Relaxed structures from a DFT study of Ge on B's site at the As core of the 90° Shockley partial in BAs (F-43m)

They can include metastable forms and reference structures, such as a clean host or a free molecule. Learned potentials proposed many of the starting structures, and made any amorphous part.

The defect in the dipole's cell (As288B287Ge, charge -1), relaxed in r2SCAN:
576
Lattice="16.5858 -16.6472 0.0114 18.557 16.6472 -0.0169 0 0 13.5337" pbc="T T T"
As 17.335 -14.208 0.024
B 19.244 -13.494 0.023
As 13.275 -11.463 0.013
As 19.155 -11.423 0.015
B 15.231 -10.749 0.015
B 21.072 -10.7 0.01
As 9.276 -8.686 0.013
As 15.199 -8.666 0.012
As 21.044 -8.646 0.008
B 17.159 -7.971 0.012
As 17.179 -5.894 0.013
As 22.995 -5.909 0.003
B 24.941 -5.254 0.014
B 7.258 -5.17 0.008
B 13.262 -5.182 0.008
B 19.142 -5.202 0.011
As 30.678 -3.26 0.001
As 24.985 -3.202 0.03
As 7.194 -3.078 0.001
As 13.34 -3.094 0.009
As 19.22 -3.129 0.014
B 3.224 -2.428 0.025
B 15.353 -2.421 0.011
B 21.186 -2.438 0.012
As 21.331 -0.359 0.025
As 15.565 -0.345 0.024
B 17.546 0.348 0.011
B 23.294 0.329 0.018
B 1.015 0.353 0.041
As 29.972 2.326 0.002
As 17.779 2.42 0.012
As 23.671 2.398 0.009
As 6.492 2.49 0.005
As 12.059 2.551 0.023
B 19.764 3.121 0.013
B 31.92 3.104 0.001
B 13.996 3.172 0.009
As 14.074 5.221 0.006
As 19.878 5.196 0.009
As 25.803 5.18 0.034
B 27.82 5.834 0.005
B 16.017 5.897 0.005
B 21.858 5.885 0.012
As 16.055 7.955 0.004
As 21.899 7.968 0.006
B 12.196 8.631 0.007
B 17.995 8.656 0.002
B 23.868 8.664 0.008
As 12.195 10.668 0.017
As 17.983 10.726 0
As 23.858 10.757 0.001
B 14.124 11.35 0.001
B 19.919 11.432 0.001
As 19.849 13.507 0.002
B 15.967 14.165 -0.004
B 26.938 -2.618 0.087
As 3.006 -0.337 0.07
B 6.746 0.394 0.076
B 25.735 3.091 0.055
B 11.601 0.568 0.297
As 27.249 -0.64 0.435
B 9.95 0.564 0.992
As 9.324 2.54 1.524
B 10.281 -5.128 1.648
As 10.305 -3.009 1.589
As 29.567 -0.561 1.584
B 7.364 5.971 1.641
As 14.405 -14.227 1.706
B 16.332 -13.506 1.711
As 16.235 -11.435 1.706
As 22.042 -11.395 1.692
B 12.249 -10.796 1.703
B 18.171 -10.733 1.705
As 12.232 -8.682 1.697
As 18.137 -8.662 1.702
As 23.934 -8.646 1.676
B 8.286 -7.965 1.707
B 14.209 -7.977 1.705
B 20.079 -7.962 1.7
B 25.878 -8.001 1.691
As 25.882 -5.972 1.7
As 14.228 -5.882 1.706
As 20.096 -5.898 1.701
As 8.291 -5.84 1.695
B 27.822 -5.337 1.744
B 16.211 -5.2 1.706
B 22.046 -5.217 1.696
As 22.11 -3.151 1.699
As 4.25 -3.1 1.717
As 16.29 -3.119 1.711
B 29.731 -2.594 1.693
B 24.061 -2.489 1.71
B 6.206 -2.364 1.729
B 12.386 -2.358 1.683
B 18.276 -2.429 1.707
As 18.442 -0.353 1.717
As 24.195 -0.406 1.688
B 20.415 0.347 1.71
B 33.256 0.337 1.69
B 14.688 0.359 1.728
As 26.712 2.3 1.742
As 14.892 2.434 1.703
As 20.707 2.417 1.709
As 3.644 2.455 1.708
B 28.861 2.955 1.692
B 16.852 3.122 1.705
B 22.736 3.099 1.717
B 5.52 3.197 1.688
B 11.175 3.305 1.683
As 28.819 5.101 1.689
As 16.959 5.193 1.699
As 22.834 5.186 1.708
As 11.202 5.308 1.69
B 13.141 5.929 1.694
B 18.919 5.892 1.7
B 24.832 5.868 1.728
As 13.163 7.963 1.698
As 18.963 7.966 1.696
As 24.865 7.974 1.707
B 15.096 8.644 1.698
B 20.921 8.667 1.697
As 15.086 10.693 1.698
As 20.913 10.748 1.695
B 17.004 11.411 1.692
B 22.866 11.461 1.695
As 16.938 13.479 1.688
B 18.845 14.197 1.692
As 18.638 16.288 1.7
As 27.824 -3.315 1.777
As 12.725 -0.287 1.768
B 3.977 0.377 1.772
As 6.041 -0.264 1.869
B 26.167 0.252 1.902
As 9.845 -0.239 3.027
B 8.349 3.279 3.247
B 9.407 -2.301 3.29
B 30.297 0.298 3.334
As 8.33 5.301 3.311
As 17.333 -14.207 3.404
B 19.242 -13.492 3.406
As 13.28 -11.458 3.394
As 19.152 -11.426 3.397
B 15.235 -10.749 3.396
B 21.071 -10.719 3.39
As 9.277 -8.689 3.394
As 15.202 -8.667 3.395
As 21.039 -8.664 3.389
B 11.248 -7.961 3.384
B 17.161 -7.973 3.394
B 22.97 -7.979 3.375
As 17.181 -5.897 3.395
As 22.975 -5.939 3.385
As 11.257 -5.84 3.368
B 24.917 -5.314 3.385
B 13.252 -5.166 3.398
B 19.142 -5.204 3.393
B 7.311 -5.11 3.397
As 24.931 -3.294 3.391
As 30.659 -3.221 3.406
As 13.308 -3.069 3.409
As 19.221 -3.133 3.394
As 7.302 -2.973 3.392
B 3.206 -2.43 3.401
B 15.336 -2.413 3.408
B 21.184 -2.445 3.391
As 21.335 -0.368 3.388
As 32.319 -0.39 3.355
As 2.981 -0.339 3.417
As 15.536 -0.338 3.45
B 17.535 0.349 3.426
B 23.294 0.3 3.368
B 1.005 0.355 3.397
B 11.786 0.392 3.443
As 17.779 2.422 3.401
As 23.697 2.365 3.416
As 29.971 2.368 3.371
As 12.021 2.479 3.371
As 6.47 2.558 3.394
B 13.97 3.135 3.391
B 19.766 3.122 3.399
B 31.927 3.109 3.375
As 25.831 5.13 3.421
As 14.061 5.199 3.385
As 19.88 5.199 3.393
B 27.833 5.83 3.39
B 16.009 5.883 3.389
B 21.863 5.891 3.394
B 10.25 5.968 3.374
As 16.05 7.945 3.387
As 10.254 7.992 3.383
As 21.907 7.98 3.389
B 12.201 8.625 3.394
B 17.989 8.652 3.387
B 23.883 8.688 3.391
As 12.201 10.654 3.409
As 17.979 10.723 3.384
As 23.886 10.794 3.384
B 14.115 11.371 3.392
B 19.913 11.428 3.384
As 19.84 13.502 3.381
B 15.958 14.173 3.377
B 26.835 -2.604 3.471
B 25.801 3.007 3.451
As 26.514 -0.595 3.743
B 6.93 0.564 3.693
B 8.572 0.558 4.401
As 9.187 2.523 4.926
As 10.293 -3.01 5.04
As 24.234 -0.557 4.952
B 7.37 5.957 5.029
As 14.394 -14.227 5.092
B 16.327 -13.512 5.095
As 16.231 -11.438 5.091
As 22.037 -11.387 5.09
B 12.278 -10.758 5.086
B 18.168 -10.738 5.09
As 12.251 -8.662 5.077
As 18.133 -8.667 5.087
As 23.937 -8.65 5.064
B 8.287 -7.971 5.087
B 14.22 -7.966 5.085
B 20.074 -7.972 5.082
B 25.875 -7.987 5.083
As 25.877 -5.957 5.09
As 14.238 -5.879 5.084
As 20.089 -5.911 5.084
As 8.291 -5.848 5.084
B 27.818 -5.318 5.102
B 16.219 -5.198 5.087
B 22.033 -5.238 5.078
B 10.276 -5.13 5.065
As 27.807 -3.288 5.122
As 22.085 -3.187 5.081
As 4.23 -3.116 5.084
As 16.304 -3.121 5.09
B 24.027 -2.575 5.073
B 29.672 -2.515 5.078
B 6.164 -2.367 5.081
B 12.337 -2.352 5.122
B 18.292 -2.428 5.088
As 18.483 -0.354 5.099
As 29.502 -0.419 5.05
B 20.461 0.346 5.086
B 33.238 0.338 5.064
B 3.855 0.373 5.12
As 26.978 2.343 5.129
As 14.874 2.434 5.093
As 20.717 2.418 5.087
As 3.638 2.461 5.088
B 16.845 3.118 5.088
B 22.735 3.099 5.086
B 28.952 3.075 5.088
B 5.522 3.216 5.09
B 11.125 3.176 5.059
As 11.173 5.235 5.062
As 16.955 5.19 5.082
As 22.838 5.184 5.083
As 28.875 5.163 5.078
B 13.121 5.89 5.076
B 18.916 5.889 5.081
B 24.837 5.862 5.089
As 13.153 7.934 5.078
As 18.962 7.964 5.078
As 24.867 7.97 5.08
B 15.089 8.63 5.076
B 20.918 8.663 5.078
As 15.084 10.684 5.075
As 20.908 10.743 5.074
B 17.001 11.412 5.073
B 22.857 11.452 5.072
As 16.938 13.484 5.071
B 18.85 14.198 5.073
As 18.646 16.289 5.069
As 5.805 -0.285 5.171
As 12.49 -0.262 5.245
B 27.539 0.3 5.218
B 14.566 0.366 5.152
As 8.678 -0.267 6.404
B 9.139 -2.33 6.664
As 21.423 -0.373 6.742
B 23.466 0.306 6.734
B 30.399 0.284 6.741
As 23.738 2.375 6.746
B 8.345 3.259 6.66
As 8.321 5.286 6.716
As 17.332 -14.208 6.791
B 19.242 -13.495 6.79
As 13.283 -11.454 6.783
As 19.153 -11.424 6.783
B 15.236 -10.745 6.785
B 21.07 -10.702 6.778
As 9.281 -8.685 6.781
As 15.203 -8.662 6.78
As 21.042 -8.649 6.775
B 11.255 -7.97 6.767
B 17.162 -7.969 6.78
B 22.977 -7.962 6.759
As 11.272 -5.861 6.75
As 17.182 -5.892 6.781
As 22.99 -5.916 6.77
B 24.933 -5.264 6.782
B 7.259 -5.169 6.774
B 13.264 -5.18 6.775
B 19.147 -5.202 6.779
As 24.97 -3.218 6.786
As 30.657 -3.227 6.756
As 7.195 -3.077 6.768
As 13.342 -3.093 6.777
As 19.229 -3.128 6.781
B 26.909 -2.603 6.821
B 3.224 -2.426 6.789
B 15.356 -2.42 6.78
B 21.202 -2.444 6.774
As 32.356 -0.383 6.764
As 3.003 -0.336 6.831
As 15.568 -0.345 6.794
B 17.553 0.347 6.779
B 1.008 0.354 6.8
B 6.747 0.395 6.843
As 17.782 2.42 6.778
As 29.989 2.356 6.782
As 6.492 2.49 6.772
As 12.058 2.551 6.791
B 25.814 3.021 6.774
B 19.767 3.119 6.774
B 31.932 3.114 6.778
B 13.994 3.173 6.777
As 25.839 5.139 6.765
As 14.073 5.221 6.774
As 19.879 5.195 6.772
B 27.837 5.836 6.767
B 10.247 5.949 6.751
B 16.016 5.897 6.771
B 21.859 5.884 6.77
As 10.252 7.98 6.758
As 16.055 7.954 6.769
As 21.9 7.969 6.769
B 12.199 8.62 6.765
B 17.994 8.658 6.768
B 23.868 8.669 6.766
As 12.198 10.65 6.77
As 17.983 10.728 6.766
As 23.858 10.76 6.764
B 14.114 11.367 6.754
B 19.919 11.434 6.766
As 19.849 13.509 6.767
B 15.956 14.173 6.757
As 27.162 -0.591 6.986
B 11.599 0.568 7.065
B 9.949 0.564 7.76
As 9.324 2.541 8.292
As 23.934 -8.643 8.445
B 10.282 -5.127 8.415
As 10.306 -3.009 8.356
B 12.386 -2.358 8.45
As 29.521 -0.558 8.402
B 20.479 0.345 8.447
B 22.753 3.092 8.449
B 7.363 5.972 8.409
As 14.407 -14.228 8.48
B 16.333 -13.505 8.482
As 16.236 -11.433 8.476
As 22.041 -11.394 8.46
B 12.251 -10.795 8.474
B 18.173 -10.731 8.474
As 12.234 -8.681 8.465
As 18.14 -8.66 8.471
B 8.288 -7.964 8.47
B 14.21 -7.976 8.473
B 20.082 -7.958 8.469
B 25.874 -7.995 8.463
As 25.879 -5.963 8.471
As 14.23 -5.88 8.474
As 20.103 -5.893 8.47
As 8.292 -5.839 8.461
B 27.826 -5.358 8.479
B 16.215 -5.198 8.474
B 22.054 -5.208 8.465
As 27.837 -3.353 8.489
As 4.25 -3.1 8.483
As 16.297 -3.118 8.478
As 22.13 -3.14 8.47
B 29.724 -2.594 8.458
B 24.086 -2.475 8.476
B 6.205 -2.364 8.495
B 18.288 -2.428 8.473
As 18.478 -0.354 8.467
As 24.279 -0.403 8.473
As 12.725 -0.287 8.535
B 26.219 0.266 8.522
B 33.264 0.336 8.453
B 3.974 0.377 8.536
B 14.688 0.36 8.494
As 26.722 2.31 8.499
As 14.892 2.436 8.47
As 20.726 2.416 8.456
As 3.643 2.456 8.474
B 28.864 2.952 8.473
B 16.853 3.122 8.469
B 5.519 3.197 8.455
B 11.173 3.305 8.451
As 28.824 5.099 8.461
As 16.959 5.193 8.463
As 22.841 5.182 8.454
As 11.201 5.309 8.458
B 13.14 5.93 8.462
B 18.919 5.892 8.463
B 24.837 5.87 8.451
As 13.162 7.964 8.463
As 18.963 7.966 8.46
As 24.866 7.975 8.452
B 15.095 8.645 8.456
B 20.921 8.667 8.459
As 15.085 10.695 8.452
As 20.912 10.749 8.459
B 17.003 11.413 8.455
B 22.865 11.461 8.459
As 16.936 13.481 8.45
B 18.844 14.198 8.454
As 18.64 16.29 8.459
As 6.04 -0.264 8.634
As 9.845 -0.239 9.794
As 27.278 -0.621 10.033
B 8.348 3.28 10.015
B 22.98 -7.961 10.144
As 11.257 -5.84 10.135
B 9.406 -2.301 10.056
As 21.363 -0.356 10.15
As 32.356 -0.39 10.136
B 30.383 0.248 10.13
B 23.333 0.332 10.137
As 12.022 2.479 10.138
As 8.33 5.302 10.079
B 27.824 5.833 10.149
B 21.866 5.888 10.149
B 10.249 5.971 10.141
As 21.908 7.978 10.149
B 23.884 8.683 10.149
As 17.978 10.722 10.148
As 23.886 10.791 10.147
B 14.124 11.358 10.147
B 19.913 11.428 10.149
As 19.839 13.502 10.146
B 15.967 14.17 10.142
As 17.336 -14.206 10.172
B 19.245 -13.489 10.174
As 13.275 -11.468 10.164
As 19.155 -11.422 10.165
B 15.231 -10.752 10.166
B 21.075 -10.713 10.158
As 9.276 -8.686 10.161
As 15.202 -8.669 10.163
As 21.046 -8.653 10.157
B 11.246 -7.96 10.151
B 17.162 -7.971 10.162
As 17.184 -5.895 10.162
As 22.994 -5.912 10.155
B 24.936 -5.257 10.162
B 13.252 -5.166 10.165
B 19.148 -5.199 10.161
B 7.31 -5.11 10.162
As 24.988 -3.209 10.165
As 30.677 -3.247 10.157
As 13.309 -3.069 10.174
As 19.233 -3.126 10.162
As 7.301 -2.973 10.158
B 26.925 -2.618 10.169
B 3.205 -2.432 10.166
B 15.339 -2.412 10.173
B 21.201 -2.434 10.159
As 2.982 -0.339 10.182
As 15.546 -0.339 10.208
B 17.551 0.349 10.179
B 1.009 0.354 10.16
B 11.786 0.393 10.209
As 29.965 2.319 10.152
As 17.785 2.422 10.16
As 23.681 2.399 10.167
As 6.469 2.559 10.161
B 13.97 3.138 10.158
B 19.774 3.118 10.153
B 25.738 3.096 10.158
B 31.916 3.098 10.151
As 14.061 5.203 10.153
As 19.883 5.197 10.152
As 25.807 5.182 10.151
B 16.009 5.885 10.154
As 16.049 7.948 10.15
As 10.254 7.996 10.151
B 12.2 8.631 10.159
B 17.99 8.652 10.151
As 12.201 10.66 10.168
B 6.928 0.564 10.46
B 8.571 0.558 11.168
As 9.187 2.523 11.692
As 12.24 -8.673 11.844
As 23.94 -8.645 11.83
B 20.079 -7.963 11.85
B 25.876 -7.977 11.849
B 22.044 -5.218 11.848
B 10.275 -5.13 11.832
As 10.292 -3.01 11.806
B 29.75 -2.572 11.848
B 6.163 -2.368 11.848
As 29.56 -0.536 11.825
B 33.274 0.332 11.833
B 20.451 0.35 11.85
B 28.908 3.009 11.848
B 11.125 3.176 11.825
As 28.845 5.135 11.843
As 11.174 5.236 11.828
As 16.957 5.192 11.847
As 22.828 5.195 11.849
B 13.12 5.895 11.845
B 18.92 5.887 11.846
B 7.371 5.961 11.795
As 13.151 7.944 11.848
As 18.963 7.962 11.843
As 24.861 7.977 11.847
B 15.091 8.628 11.843
B 20.92 8.66 11.843
As 15.086 10.679 11.84
As 20.908 10.74 11.84
B 17.003 11.408 11.841
B 22.858 11.447 11.839
As 16.942 13.479 11.837
B 18.852 14.197 11.842
As 18.664 16.291 11.844
As 14.399 -14.233 11.859
B 16.329 -13.511 11.863
As 16.233 -11.438 11.858
As 22.039 -11.385 11.857
B 12.262 -10.778 11.853
B 18.171 -10.734 11.857
As 18.136 -8.663 11.854
B 8.284 -7.97 11.854
B 14.214 -7.973 11.851
As 14.234 -5.883 11.85
As 20.097 -5.9 11.852
As 25.884 -5.943 11.856
As 8.29 -5.847 11.85
B 27.823 -5.308 11.872
B 16.217 -5.2 11.852
As 27.844 -3.278 11.883
As 22.109 -3.161 11.855
As 4.229 -3.119 11.851
As 16.303 -3.122 11.854
B 24.062 -2.512 11.861
B 12.337 -2.352 11.887
B 18.29 -2.428 11.852
As 24.092 -0.458 11.862
As 18.479 -0.352 11.859
As 5.804 -0.286 11.939
B 3.853 0.373 11.888
B 14.571 0.367 11.913
As 14.877 2.435 11.858
As 20.706 2.422 11.852
As 3.64 2.462 11.855
As 26.788 2.546 11.877
B 16.849 3.118 11.851
B 22.716 3.114 11.852
B 5.523 3.217 11.857
B 24.825 5.875 11.855
As 12.493 -0.263 12.008
Ge 26.358 0.237 11.974
As 8.678 -0.267 13.171
B 9.138 -2.33 13.43
B 8.346 3.259 13.426
B 11.25 -7.972 13.533
B 22.981 -7.958 13.525
As 11.27 -5.863 13.516
As 32.381 -0.392 13.522
B 30.427 0.262 13.485
As 8.322 5.286 13.481
B 10.249 5.949 13.515
As 10.254 7.98 13.521
